Computed values

r²SCAN+rVV10 gives a lone cobalt adatom on a pseudomorphic Zn monolayer film on Cu(100) (remark: this method missed its lab check on metal adatoms; probably depends on the cell's size; the added element's arrangement is assumed; one such structure, met by chance) an E_ads relative to the isolated atom, incorporated or surface-restructured configuration of -4.062 eV.
PBEsol (partly with r²SCAN force constants) + T-matrix and Boltzmann transport gives a substitutional Br dopant (BrSi) in silicon (+2 charge state with 1 unpaired e⁻, excluding scattering by free carriers) (remark: the same calculation in r2SCAN missed its lab check on dopants that give free carriers; leaves out scattering by the defect's spin or reorientation; rough, as it's largely extrapolated to long waves; from a small supercell, whose images affect the defect strongly) a lattice thermal conductivity κ_L (300 K, 1e21 defects/cm³) of 18.4 W m⁻¹ K⁻¹.
LAK with a full core hole on r²SCAN geometries predicts that an O atom (neighbours Zn at 1.92 Å (which has 4 O), Zn at 1.96 Å (4 O), Zn at 2.04 Å (5 O), Zn at 2.07 Å (4 O)) in amorphous Ga-Zn oxide (Ga:Zn = 1:5) (defect-free, quenched sample 3, 1 eV broadening, energy scale calibrated to ZnO's measured peak) (remark: such values missed their lab check; a learned potential made the glass) has a X-ray absorption onset E_onset at the O K edge (0.25 Mb criterion) of 531.90 eV, an O K-edge XAS centroid (528–548 eV) of 538.46 eV, an O K-edge XANES peak energy (peak 1 of 2) of 535.3 eV and an energy position of oxygen K-edge XANES peak 2 of 2 of 545.5 eV.
DFT-r2SCAN predicts that an In atom (neighbours O at 2.10, 2.14, 2.15, 2.16 and 2.36 Å; nearest metal In at 3.23 Å; 3.93 Å from the defect) at an O vacancy with one H 3.6 Å away (charge 0; as H on metal; the missing O was bonded to 2 In and 2 Zn; the metals nearest to the vacant site are In at 1.9 Å, In at 2.2 Å, Zn at 2.3 Å, Zn at 2.5 Å and In at 3.5 Å) in amorphous In-Ga-Zn oxide (In:Ga:Zn = 1:1:4) (remark: not checked against measurements; a learned potential made the glass; it may ionize in a larger cell; this method's Ga and In couplings were 30 to 70% too small in two measured radicals; the isotropic part lacks core polarization; this form is never the stable one in HSE06) has a ¹¹⁵In hyperfine tensor average (A_xx + A_yy + A_zz)/3 of 57.9 MHz, a principal ¹¹⁵In hyperfine coupling constant of least magnitude of 56.5 MHz, an intermediate-magnitude principal value of the ¹¹⁵In hyperfine tensor of 56.8 MHz and a principal ¹¹⁵In hyperfine coupling constant of greatest magnitude of 60.5 MHz.
RPBE//rev-vdW-DF2 predicts that the reaction iPr-dad* → CH3CH(CH3)NCHCHNC(CH3)CH3* + H* on Ni(111) (iPr-dad: 1,4-diisopropyl-1,4-diazabutadiene) (remark: not checked against measurements) has an energy change of the surface reaction, each species adsorbed on its own of -0.19 eV.
DFT-HSE06 predicts that an adatom of Al on free-standing monolayer SnS (puckered) (remark: such values missed their lab check) has a double donor level (2+/1+) above E_v of 0.24 eV, a double donor level (2+/1+) below E_c of 1.99 eV, a vacuum-referenced (+2/+1) charge transition level of -4.97 eV, a transition level (1+/1-) above E_v of 1.63 eV, a transition level (1+/1-) below E_c of 0.60 eV and a vacuum-referenced (+1/-1) charge transition level of -3.58 eV.
DFT-PBEsol predicts that the band of the symmetric C-H stretch of CH2 bonded to C and Zn (one mode per cell) at the reacting site after the step ZnEt2 → ZnEt* + Et* on clean (110) surface of molybdenum (1.1 nm² per periodic cell) (remark: not checked against measurements; the product may have lower forms) has a per-cell infrared absorption intensity for light polarized normal to the surface of 3.0 km/mol.
r²SCAN on r²SCAN+rVV10 geometries gives reacted Ta(NMe2)5 (turned into C10H31N5Ta (with H from the slab, on O)) on surface-hydroxylated m-ZrO2(-111) (4.5 OH_br/nm²) (coverage = 0.75/nm2) (remark: other products may be lower) a ΔE_vac relative to the adsorbate-free surface of -0.57 eV.
DD-RSH-CAM predicts that a substitutional K impurity at the Al site (KAl) in ordered AlSb0.75As0.25 [P-43m, #215] (atomically ordered alloy) has a d_NN(K–As) at q = +1 of 3.06 Å, a displacement of K from the lattice site in charge state +1 of 1.19 Å, a d_NN(K–As) at q = 0 of 2.97 Å, a displacement of K from the lattice site in charge state 0 of 0.99 Å, a d_NN(K–As) at q = -1 of 2.94 Å and a displacement of K from the lattice site in charge state -1 of 1.03 Å.
rev-vdW-DF2//r²SCAN+rVV10 gives 4H-SiC(000-1), with one H on each top C atom, after replacing 9.2 H per nm² by F (0.98 nm² cell) (remark: a rebuilt layer, which a real surface needn't reach; on the hexagonally stacked one of this polytype's two terraces; r2SCAN+rVV10 missed its lab check on level shifts; this coverage is unstable against its neighbours, or a lower structure was missed) a vacuum potential energy step change from the unmodified surface, relative to the deep-slab potential of 3.57 eV.
rev-vdW-DF2 gives the elementary step CH3CH2I(ad) → C2H5(ad) + I(ad) on acac-modified Ru(0001) (ligand density 2.5 nm⁻²) (1.59 nm² cell, acac: acetylacetonate) (remark: this method missed its lab check on clean surfaces' barriers; the clean surface's cell may differ in width) a transition-state destabilization relative to the clean surface, both energies referenced to the gas (positive = less stable) of 0.12 eV.
PBEsol on r²SCAN geometries gives Os migration by the vacancy mechanism in Re [P63/mmc] (on Re's site, paired with a vacancy of Re) (remark: the same calculation in r2SCAN missed its lab check on differences between solutes) an activation energy for diffusion including vacancy formation, thermal equilibrium vacancies of 5.78 eV and an activation energy for diffusion with a frozen-in vacancy concentration of 2.28 eV.
PBEsol on r²SCAN+rVV10 geometries gives a free-standing (001) film of 6 cation layers cut from monoclinic (P21/c) Hf0.5Zr0.5O2 (Hf and Zr in alternate planes, 2×1 cell, bare, doped with 1 La for Hf and 1 interstitial H per 53 Å² cell, dopants in the outermost cation layer at the face with the lower vacuum level before doping) (remark: not checked against measurements) a solution energy relative to hexagonal La2O3, H2O and monoclinic HfO2 of -2.206 eV per La and a doping-induced change in the vacuum-level step (face with the higher undoped vacuum level minus face with the lower) of 0.53 eV.
binary-encounter-Bethe (BEB) theory on Hartree-Fock orbitals with an ωB97M-V threshold predicts that gaseous CoH(cod) (name: (1,5-cyclooctadiene)hydridocobalt) (remark: not checked against measurements; a ground state's spin is unsure) has an electron-impact total ionization cross section (TICS) at 50 eV of 20.3 Å², an electron-impact total ionization cross section (TICS) at 70 eV of 21.8 Å², an electron-impact total ionization cross section (TICS) at 100 eV of 21.6 Å², an electron-impact total ionization cross section (TICS) at 200 eV of 17.7 Å², an electron-impact total ionization cross section (TICS) at 500 eV of 10.8 Å² and an electron-impact total ionization cross section (TICS) at 1000 eV of 6.65 Å².
DFT-r2SCAN predicts that a regular Hf-O bond near the interface of HfO2 on In-terminated InAs(001) (3.2 Å into the amorphous HfO2 from interface 1, the upper cation-terminated (001) face of InAs against HfO2, total charge 0, reaction: among the atoms of Hf-O + H2, a step that breaks In-O, In-O, O-Hf, O-Hf, Hf-O and H-H and forms In-O, In-H, O-Hf, O-H, O-Hf, Hf-O and Hf-O) (remark: one path at one site in one model; a more direct path may be much lower; not checked against measurements) has a relative energy of the transition state (zero: separated neutral site and H2 gas molecule) of 1.14 eV.
rev-vdW-DF2 gives (CH3)2NNH2(ads) on Rh(111) with an initial acetylacetonate coverage of 1.9 per nm² (1.57 nm² cell, acac: acetylacetonate) (remark: this method missed its lab check on clean surfaces; the clean surface's cell may differ in width) an adsorption energy difference from the bare surface (positive if weaker) of -0.07 eV.
RPBE//rev-vdW-DF2 predicts that the reaction cyclo[C(CO)CCHCHCH]* → cyclo[CCCHCHCH]* + CO* on Pt(111) (remark: not checked against measurements) has an energy change of the surface reaction, each species adsorbed on its own of -0.06 eV.
HISS + transition-state theory with a kT/h prefactor predicts that a near-interface Si dangling bond with two Si and one Ge back-bonds in the HfO2/SiO2/Si-strained Si0.5Ge0.5(001) stack (0.5 Å into the Si0.5Ge0.5 from interface 1, the upper (001) face of Si0.5Ge0.5 against SiO2, total charge 0, reaction: Si-H → bare Si + H in a nearby bond) (remark: one path at one site in one model; the same calculation in HSE06 missed its lab check) has a log₁₀ of the forward reaction rate (s⁻¹) including zero-point energy at 125 °C of -21.9 and a log₁₀ of the forward reaction rate (s⁻¹) including zero-point energy at 400 °C of -7.4.
ωB97M-V//ωB97X-D3(BJ) gives the gas-phase dissociative ionization e⁻ + Mo(vtms)(CO)4 → Mo(vtms)(CO)3⁺ + CO + 2 e⁻ (vtms: vinyltrimethylsilane) (remark: not checked against measurements; far from the other functionals; a structure keeps a stray imaginary mode) a thermochemical threshold E_th(0 K) of 8.01 eV.
r²SCAN with a full core hole predicts that an O atom (neighbours Zn at 2.01 Å (which has 5 O), In at 2.10 Å (6 O), In at 2.10 Å (5 O), In at 2.27 Å (6 O)) in amorphous In-Ga-Zn oxide (In:Ga:Zn = 5:1:3) (defect-free, quenched sample 6, 1 eV broadening, energy scale calibrated to ZnO's measured peak) (remark: such values missed their lab check; a learned potential made the glass) has a X-ray absorption onset E_onset at the O K edge (0.25 Mb criterion) of 531.41 eV, an O K-edge XAS centroid (528–548 eV) of 538.79 eV, an O K-edge XANES peak energy (peak 1 of 4) of 532.7 eV, an energy position of oxygen K-edge XANES peak 2 of 4 of 537.3 eV, an oxygen K-edge NEXAFS peak position (3rd peak out of 4) of 540.4 eV and a photon energy of the 4th of 4 absorption maxima at the oxygen K edge of 543.7 eV.
G0W0@ωB97X-D3(BJ)//ωB97X-D3(BJ) gives gaseous SiMe2(OSiMe3) (name: dimethyl(trimethylsiloxo)silicon) (remark: not checked against measurements) a binding energy of occupied level 1, counted from the highest, with levels of like energy grouped of 7.5 eV, a binding energy of occupied level 2, counted from the highest, with levels of like energy grouped of 10.4 eV, a binding energy of occupied level 3, counted from the highest, with levels of like energy grouped of 10.7 eV, a binding energy of occupied level 4, counted from the highest, with levels of like energy grouped of 11.1 eV, a binding energy of occupied level 5, counted from the highest, with levels of like energy grouped of 12.4 eV and a binding energy of occupied level 6, counted from the highest, with levels of like energy grouped of 12.8 eV.
r²SCAN on HSE06 geometries predicts that a substitutional Sn impurity at the Hf site (SnHf) in zircon-type hafnium orthosilicate (charge -1, spin 1/2, about D2d symmetry, nucleus: Si with 4 O at 1.61 to 1.63 Å, 3.02 Å from the atom with the most spin, mean of 2 alike) (remark: this charge is never the stable one; the isotropic part lacks core polarization) has a ²⁹Si Fermi contact term of 2.67 MHz and an anisotropic ²⁹Si hyperfine constant b (A∥ = a + 2b) of -0.77 MHz.
RPBE on rescaled r²SCAN geometries gives the Pt_Ni + H_i defect complex in nickel monosilicide [Pnma, #62] (MnP-type structure, 96-site supercell, separation 2.18 Å, 1 shared host neighbour, H with 2 Ni and 2 Si neighbours) (remark: not checked against measurements) a binding energy E_b (positive values indicate an attractive interaction) of -0.201 eV.
RPBE//rev-vdW-DF2 predicts that Si2H6* dissociation into SiH3SiH2* and H* on Si-terminated TaSi2(10-12) with 7.9 preadsorbed Br atoms per nm² (slab cell with a surface area of 1.53 nm²) (remark: the surface itself rearranges; an adsorbed state may be short-lived; the layer has a lower arrangement that the search missed; the saddle has no imaginary mode on a rigid slab; the layer rearranges into a higher form than its reference, and a lower one may exist; may include a further rebuilding of the surface; DFT didn't follow the whole path) has a reverse activation barrier from the separately adsorbed products of 0.62 eV.